1. Pt3Al7 (Im-3m, #229): MEAM (force field) cell volume per atom 18 Å³/atom